Calculated properties

[LAK ΔSCF on r2SCAN geometries] monoclinic HfO2(010) sandwiched between W(110) electrodes, added Si atom (bonded to 4 O at 1.70 to 1.94 Å; 2.8 Å into the monoclinic HfO2(010) from the electrode's outer plane) at Si on Hf's site (2.8 Å into the monoclinic HfO2(010) from the electrode's outer plane) in a stack (remark: atoms' shifts narrowly missed their lab check; one small model of the interface; includes a wider rearrangement of the stack; atoms move off their sites; the oxide's binding energies are probably too high): core-level Si 2p binding energy (from the Fermi level, calibrated to one measured line) = 102.12 eV